Computed values

monoclinic NaAgGeS3 (space group P21) | PBEsol | calculated bandgap energy: 1.42 eV